Simulation summary

Task: estimate the HSE03 result for Cu3PSe4 (copper selenophosphate) (P-43m, cubic).
Answer: modulus of rigidity (Hill average) 25.41 GPa, VRH Young's modulus 67.31 GPa, C11 85.27 GPa, C12 53.38 GPa, C44 34.72 GPa and isotropic Poisson ratio (VRH) 0.325

Q: What does PET-MAD-S 1.6 (machine-learned potential) give for AlCdCuSe3 (Cm, monoclinic)?
A: The modulus of rigidity (Hill average) is 21.97 GPa, the VRH Young's modulus is 58.61 GPa, the isotropic Poisson ratio (VRH) is 0.334, the polycrystalline longitudinal elastic wave velocity vl is 4.152 km/s, the transverse acoustic velocity vT in polycrystalline form is 2.073 km/s and the Debye temperature derived from elastic moduli is 240.7 K.

Q: What does PBEsol give for MnPd2Hf (I4/mmm, tetragonal) (remark: doubtful: differences from other cells or methods may come from unequal k-meshes, smearings or other settings)?
A: The modulus of rigidity (Hill average) is 69.68 GPa, the VRH Young's modulus is 183.5 GPa, the C11 is 212.5 GPa, the C12 is 133.2 GPa, the C13 is 136.9 GPa and the C33 is 280.1 GPa.

Q: What does SevenNet-0 (machine-learned potential) give for Ag2La2Mg2Si3Ge (C2, monoclinic)?
A: The modulus of rigidity (Hill average) is 29.27 GPa, the VRH Young's modulus is 77.86 GPa, the maximum zone-centre vibrational frequency of the computational cell is 388.2 cm⁻¹, the energy of mixing ΔE_mix (reference states: MgLaAgSi2 and MgLaAgGe2, both in space group I-4m2) is 3.278 meV/atom, the isotropic Poisson ratio (VRH) is 0.330 and the polycrystalline longitudinal elastic wave velocity vl is 4.537 km/s.

Q: What does SevenNet-0 (machine-learned potential) give for SrCd2N2 (P-3m1)?
A: The modulus of rigidity (Hill average) is 35.59 GPa, the VRH Young's modulus is 92.05 GPa, the C11 is 123.7 GPa, the C12 is 48.59 GPa, the C13 is 54.91 GPa and the C33 is 104.6 GPa.

Task: estimate the PET-OMAD-S (machine-learned potential) result for CaIn2O4 (Cmcm).
Answer: modulus of rigidity (Hill average) 63.96 GPa, VRH Young's modulus 166.8 GPa, isotropic Poisson ratio (VRH) 0.304, polycrystalline longitudinal elastic wave velocity vl 6.014 km/s, transverse acoustic velocity vT in polycrystalline form 3.192 km/s and Debye temperature derived from elastic moduli 456.3 K

Task: estimate the r2SCAN result for In2CdGeAs4 (I-42m, tetragonal).
Answer: modulus of rigidity (Hill average) 29.53 GPa, VRH Young's modulus 75.88 GPa, C11 86.46 GPa, C12 44.69 GPa, C13 46.37 GPa and C33 81.23 GPa

Q: What does PET-OMat-S (machine-learned potential) give for Zn4Ni3Rh (P4/mmm, tetragonal)?
A: The modulus of rigidity (Hill average) is 54.39 GPa, the VRH Young's modulus is 146.0 GPa, the C11 is 263.9 GPa, the C12 is 57.15 GPa, the C13 is 140.3 GPa and the C33 is 184.4 GPa.

Q: What does EAM (force field) give for CoCu5 (Cmmm)?
A: The modulus of rigidity (Hill average) is 52.73 GPa, the VRH Young's modulus is 139.6 GPa, the isotropic Poisson ratio (VRH) is 0.324, the polycrystalline longitudinal elastic wave velocity vl is 4.771 km/s, the transverse acoustic velocity vT in polycrystalline form is 2.434 km/s and the Debye temperature derived from elastic moduli is 357.5 K.

Task: estimate the MACE-MPA-0 (machine-learned potential) result for Sn3PbTe4 (Cmmm, orthorhombic).
Answer: modulus of rigidity (Hill average) 20.46 GPa, VRH Young's modulus 51.95 GPa, isotropic Poisson ratio (VRH) 0.270, polycrystalline longitudinal elastic wave velocity vl 3.119 km/s, transverse acoustic velocity vT in polycrystalline form 1.752 km/s and Debye temperature derived from elastic moduli 180.2 K

Task: estimate the PET-OMat-S (machine-learned potential) result for TiCuAl2 (P4mm).
Answer: modulus of rigidity (Hill average) 48.85 GPa, VRH Young's modulus 127.8 GPa, C11 151.6 GPa, C12 86.36 GPa, C13 98.73 GPa and C33 129.2 GPa

Task: estimate the PET-OMat-S (machine-learned potential) result for TlRbK2I4 (P2/m, monoclinic).
Answer: modulus of rigidity (Hill average) 5.40 GPa, VRH Young's modulus 13.90 GPa, isotropic Poisson ratio (VRH) 0.287, polycrystalline longitudinal elastic wave velocity vl 2.177 km/s, transverse acoustic velocity vT in polycrystalline form 1.189 km/s and Debye temperature derived from elastic moduli 108.9 K

Q: What does SevenNet-0 (machine-learned potential) give for NaYBi2O6 (R3)?
A: The modulus of rigidity (Hill average) is 35.54 GPa, the VRH Young's modulus is 93.09 GPa, the C11 is 149.0 GPa, the C12 is 72.55 GPa, the C13 is 54.56 GPa and the C33 is 96.88 GPa.

As measured, BaTiO3 (P4mm) at ambient pressure has a Young's modulus of 110 GPa (ceramic, poled). As measured, BaTiO3 (tetragonal, P4mm) at ambient pressure has a shear modulus of 67 GPa (polycrystal, 293 K).
Q: What does PBEsol give for rhombohedral barium titanium oxide (external pressure of 15 GPa)?
A: The modulus of rigidity (Hill average) is 143.0 GPa, the VRH Young's modulus is 359.1 GPa, the C11 is 435.0 GPa, the C12 is 149.0 GPa, the C13 is 149.2 GPa and the C33 is 434.2 GPa.

Task: estimate the PET-OMAD-S (machine-learned potential) result for Al3Ni2Cu (P4/mmm, tetragonal).
Answer: modulus of rigidity (Hill average) 54.67 GPa, VRH Young's modulus 145.4 GPa, C11 171.2 GPa, C12 131.3 GPa, C13 127.7 GPa and C33 167.0 GPa

Task: estimate the SevenNet-0+D3(BJ) (machine-learned potential) result for ScAcSeO6 (P312, trigonal).
Answer: modulus of rigidity (Hill average) 44.40 GPa, VRH Young's modulus 116.7 GPa, C11 195.7 GPa, C12 97.90 GPa, C13 63.52 GPa and C33 133.8 GPa

Q: What does PBEsol give for BAl2N3 (Cmc2_1, orthorhombic)?
A: The modulus of rigidity (Hill average) is 155.2 GPa, the VRH Young's modulus is 384.8 GPa, the isotropic Poisson ratio (VRH) is 0.240, the empirically predicted hardness HV is 23.43 GPa and the polycrystalline longitudinal elastic wave velocity vl is 11.58 km/s.

Q: What does PET-MAD-S 1.6 (machine-learned potential) give for Ga4AlP2Sb3 (Cm)?
A: The modulus of rigidity (Hill average) is 36.80 GPa, the VRH Young's modulus is 91.53 GPa, the isotropic Poisson ratio (VRH) is 0.243, the empirically predicted hardness HV is 5.557 GPa, the polycrystalline longitudinal elastic wave velocity vl is 4.737 km/s and the transverse acoustic velocity vT in polycrystalline form is 2.758 km/s.

Task: estimate the rVV10 result for SnGeBi2S5 (R3m, rhombohedral).
Answer: modulus of rigidity (Hill average) 14.36 GPa, VRH Young's modulus 37.93 GPa, C11 69.49 GPa, C12 31.83 GPa, C13 23.53 GPa and C33 38.62 GPa

Q: What does PET-MAD-S 1.6 (machine-learned potential) give for InSrBa (F-43m, cubic)?
A: The modulus of rigidity (Hill average) is 10.03 GPa, the VRH Young's modulus is 24.80 GPa, the C11 is 36.17 GPa, the C12 is 5.44 GPa, the C44 is 7.49 GPa and the isotropic Poisson ratio (VRH) is 0.236.

Task: estimate the PBEsol result for CsCuC2 (P4/mmm).
Answer: modulus of rigidity (Hill average) 13.27 GPa, VRH Young's modulus 34.72 GPa, C11 25.69 GPa, C12 15.06 GPa and C13 0.13 GPa

Q: What does PBEsol give for Al4CaSrO8 (Pm, monoclinic)?
A: The modulus of rigidity (Hill average) is 87.67 GPa, the VRH Young's modulus is 221.5 GPa, the maximum zone-centre vibrational frequency of the computational cell is 710.0 cm⁻¹, the energy of mixing ΔE_mix (reference states: CaAl2O4 and SrAl2O4, both in space group P21/m) is 7.306 meV/atom, the isotropic Poisson ratio (VRH) is 0.263 and the polycrystalline longitudinal elastic wave velocity vl is 8.234 km/s.

Task: estimate the PET-MAD-S 1.6 (machine-learned potential) result for TiTaC (Pmmn, orthorhombic).
Answer: modulus of rigidity (Hill average) 96.67 GPa, VRH Young's modulus 248.8 GPa, isotropic Poisson ratio (VRH) 0.287, polycrystalline longitudinal elastic wave velocity vl 5.692 km/s, transverse acoustic velocity vT in polycrystalline form 3.113 km/s and Debye temperature derived from elastic moduli 435.5 K

Q: What does PET-OMat-S (machine-learned potential) give for InNb2Hf2 (I4/mmm, tetragonal)?
A: The modulus of rigidity (Hill average) is 47.72 GPa, the VRH Young's modulus is 126.3 GPa, the C11 is 170.7 GPa, the C12 is 96.20 GPa, the C13 is 98.72 GPa and the C33 is 148.8 GPa.

Task: estimate the PBEsol result for SrCrO4 (strontium chromate(VI)) (I4_1/amd, tetragonal).
Answer: modulus of rigidity (Hill average) 21.16 GPa, VRH Young's modulus 57.35 GPa, C11 122.9 GPa, C12 17.00 GPa and C13 38.74 GPa

Q: What does PBEsol give for AlGa3P2N2 (Pm, monoclinic)?
A: The modulus of rigidity (Hill average) is 66.91 GPa, the VRH Young's modulus is 169.7 GPa, the maximum zone-centre vibrational frequency of the computational cell is 659.0 cm⁻¹, the energy of mixing ΔE_mix (reference states: Ga3AlP4 and Ga3AlN4, both in space group Pm) is 162.8 meV/atom, the isotropic Poisson ratio (VRH) is 0.268 and the empirically predicted hardness HV is 10.10 GPa.

Q: What does SevenNet-l3i5 (machine-learned potential) give for Al2GaIn2Sb5 (I-4m2, tetragonal)?
A: The modulus of rigidity (Hill average) is 15.08 GPa, the VRH Young's modulus is 39.89 GPa, the C11 is 62.18 GPa, the C12 is 22.28 GPa, the C13 is 29.31 GPa and the C33 is 51.12 GPa.

Q: What does SevenNet-l3i5 (machine-learned potential) give for Zn3Ni2Y (P6/mmm, hexagonal)?
A: The modulus of rigidity (Hill average) is 44.71 GPa, the VRH Young's modulus is 119.7 GPa, the C11 is 165.7 GPa, the C12 is 88.23 GPa, the C13 is 102.5 GPa and the C33 is 205.8 GPa.

Q: What does SevenNet-0 (machine-learned potential) give for BiLi2SbSe4 (P2/m, monoclinic)?
A: The modulus of rigidity (Hill average) is 16.56 GPa, the VRH Young's modulus is 43.53 GPa, the isotropic Poisson ratio (VRH) is 0.314, the polycrystalline longitudinal elastic wave velocity vl is 3.280 km/s, the transverse acoustic velocity vT in polycrystalline form is 1.706 km/s and the Debye temperature derived from elastic moduli is 196.8 K.

Task: estimate the PET-OMat-S (machine-learned potential) result for MoHf2Ta2P5 (P-6m2, hexagonal).
Answer: modulus of rigidity (Hill average) 100.5 GPa, VRH Young's modulus 251.7 GPa, C11 242.2 GPa, C12 100.2 GPa, C13 126.9 GPa and C33 377.0 GPa

Q: What does PET-OMat-S (machine-learned potential) give for ordered AlAs0.4Sb0.6 (Imm2, orthorhombic)?
A: The modulus of rigidity (Hill average) is 31.92 GPa, the VRH Young's modulus is 80.23 GPa, the isotropic Poisson ratio (VRH) is 0.257, the empirically predicted hardness HV is 4.820 GPa, the polycrystalline longitudinal elastic wave velocity vl is 4.973 km/s and the transverse acoustic velocity vT in polycrystalline form is 2.845 km/s.

Q: What does EAM (force field) give for CoNiCuAl3 (P3m1)?
A: The modulus of rigidity (Hill average) is 22.23 GPa, the VRH Young's modulus is 61.43 GPa, the C11 is 151.2 GPa, the C12 is 65.04 GPa, the C13 is 43.53 GPa and the C33 is 170.6 GPa.